Computed values

r2SCAN with a full core hole run on amorphous InGaZnO4 of low density (5.53 g/cm³), O atom (neighbours Ga at 1.82 Å (which has 4 O), Zn at 1.96 Å (4 O), In at 2.05 Å (5 O)), defect-free, quenched sample 2, 1 eV broadening, energy scale calibrated to ZnO's measured peak (remark: such values missed their lab check; a learned potential made the glass) finished: O K-edge absorption onset at a cross section of 0.25 Mb = 532.24 eV, O K-edge XAS centroid (528–548 eV) = 538.58 eV, X-ray absorption peak energy E_p (O K edge, 1st of 3 peaks) = 535.2 eV, energy position of oxygen K-edge XANES peak 2 of 3 = 538.3 eV, oxygen K-edge NEXAFS peak position (3rd peak out of 3) = 545.4 eV
DFT (r2SCAN) run on amorphous oxide of In and Zn in the atomic ratio 1:1, In atom (bonded to 6 O; 3.90 Å from the defect) at interstitial H (charge +1; as a hydroxyl; nearest metals Zn at 2.4 Å, Zn at 2.6 Å, In at 2.6 Å, In at 2.8 Å and In at 3.0 Å) (remark: not checked against measurements; a learned potential made the glass; without the cell's charged background, about 0.2 eV higher per unit of positive charge; with the core hole its sign may differ) finished: initial-state chemical shift of the In 1s binding energy from its mean in the defect-free film = 0.07 eV, In 1s binding energy shift in the initial-state approximation, relative to the same atom without the defect = 0.05 eV
r2SCAN+rVV10 run on pseudomorphic Rh film on Ni(100), 2 monolayers finished: work function Φ = 5.32 eV, minimum first-layer–substrate Ni distance = 2.58 angstrom, average Bader charge of the first-layer atoms = -0.05 e, magnitude of the topmost atomic layer's Hirshfeld magnetic moment per atom (spin only) = 0.14 μB, top-layer d-band center, ε_d − E_F = -2.16 eV
rev-vdW-DF2 run on bare Au(111), ordered monolayer of the carboxylic acid C19H38O2 (R-COOH → RCOO* + ½ H2, R = octadecyl) (remark: this kind of calculation missed its lab check; without the herringbone reconstruction) finished: surface density that minimises the energy per adsorbed molecule (3.92, 4.58 and 5.49 compared) = 5.49 molecules/nm²
rev-vdW-DF2 run on bromine transfer from adsorbed SiH₂Br₂ to the Si-terminated (10-11) surface of hexagonal MoSi₂ to form adsorbed SiH₂Br (remark: not checked against measurements; the surface itself rearranges) finished: reaction energy with each species adsorbed separately = -0.98 eV
optB88-vdW//r2SCAN+rVV10 run on bare Ru(0001), reaction [C5H5N]* + Ru(dmbd)(CO)3 → [C5H5N]Ru(dmbd)(CO)2* + CO (Ru(dmbd)(CO)3 = tricarbonyl(2,3-dimethylbutadiene)ruthenium) at a full inhibitor layer of pyridine (bound by pyridine → pyridine*; 2.5 per nm²), 1.57 nm² cell (remark: not checked against measurements; from a constrained structure, not a true saddle) finished: transition-state energy relative to the separated reactants = 0.82 eV, E_a from the adsorbed state = 1.65 eV
DFT (PBEsol) run on wz-Al₀.₈₃Sc₀.₁₇N with a cation-site Y concentration of 8.33%, stress-free, one quasi-random Al36Sc8Y4N48 cell (remark: the same calculation in r2SCAN+rVV10 missed its lab check) finished: electronic dielectric constant in the basal plane = 5.28, ion-clamped dielectric constant parallel to c = 5.53
transition-state theory on HSE06-D3(BJ)//r2SCAN+rVV10 run on amorphous Si3N4 with 4.3 NH2 and 4.3 NH per nm², tetrakis(dimethylamido)hafnium adsorbed on a full inhibitor layer of 2,2,6,6-tetramethyl-3,5-heptanedione (enol) (bound by Hthd + NH2* → C11H19O2* + NH3; 1.7 per nm²), 1.16 nm² cell (remark: not checked against measurements; one patch of a glass that a learned potential made; the slab has a lower form; with estimated vibrations) finished: log10(k_des/s⁻¹) for molecular desorption at 150 °C = 12.2
RPBE//r2SCAN+rVV10 run on BaF₂(s) in Fm-3m, etch reaction BaF2(s) + CH4(g) → BaF(CH3)(g) + HF(g) (remark: only r2SCAN+rVV10 has a lab check's verdict) finished: overall reaction energy, normalized per atom removed = 5.58 eV
DFT (r2SCAN) run on amorphous In-Ga oxide (In:Ga = 1:1), H atom (of a hydroxyl; nearest O at 0.975 and 1.88 Å; its O has In at 2.18 Å (which has 6 O), In at 2.24 Å (6 O), In at 2.61 Å (5 O)) at interstitial H (charge -1; as a hydroxyl; nearest metals In at 2.4 Å, In at 2.5 Å, Ga at 2.8 Å, In at 2.9 Å and In at 3.0 Å) (remark: such values missed their lab check, which had only other elements; a learned potential made the glass; it may ionize in a larger cell; metals trap two of the electrons, and in HSE06 such forms are almost never as stable as charge +1; includes a lasting rearrangement of the glass) finished: ²H QCC (C_Q) = 0.266 MHz, η_Q = 0.10
r2SCAN+rVV10 run on polar Pca2_1 Hf₀.₅Zr₀.₅O₂(001) slab between the (110) faces of two molybdenum electrodes shorted together, 8 cation planes thick, ordered alloy, bcc Mo strained to fit the film, abrupt single-domain model, polarization counted from cubic fluorite, with Y in place of all the outermost cations and 1/2 O removed for each outermost cation at its top interface, polarized away from the top interface, at the interface that the polarization points away from (remark: not checked against measurements) finished: areal density of O(film)–Mo(electrode) contacts = 11.4 per nm², shortest contact distance between film O and electrode Mo atoms = 2.07 angstrom, average O(film)–Mo(electrode) contact distance = 2.15 angstrom, areal density of Y(film)–Mo(electrode) contacts = 26.5 per nm², shortest contact distance between film Y and electrode Mo atoms = 3.11 angstrom, average Y(film)–Mo(electrode) contact distance = 3.65 angstrom
rev-vdW-DF2 run on dissociation of adsorbed CHCHCHCHCCHC into adsorbed CCHCHCHCCHC and H on Ir(111) (remark: not checked against measurements) finished: reaction energy with each species adsorbed separately = -0.13 eV
DFT (r2SCAN) run on hexagonal YRhSn in P-62m, r2SCAN structure finished: v_F (Fermi-surface average) = 4.62 ×10⁵ m/s
rev-vdW-DF2 run on ZnF on Rh(111) finished: closest Zn(ads)–Rh(surf) contact = 2.60 angstrom, Zn–F bond distance in the adsorbate = 1.77 angstrom
scalar-relativistic r2SCAN run on neutral Se atom interacting with a neutral Hg atom in vacuum, lowest electronic state found finished: excitation energy from the lowest to the next electron configuration found at 2 Å = 0.96 eV, excitation energy from the lowest to the next electron configuration found at 2.2 Å = 0.44 eV, excitation energy from the lowest to the next electron configuration found at 2.4 Å = 0.02 eV
scalar-relativistic r2SCAN run on neutral Be atom interacting with a neutral Sn atom in vacuum, lowest electronic state found, spin-unrestricted finished: 2M_S at R = 1.5 Å = 2, 2M_S at R = 1.6 Å = 2, 2M_S at R = 1.8 Å = 2, 2M_S at R = 2 Å = 2, 2M_S at R = 2.2 Å = 2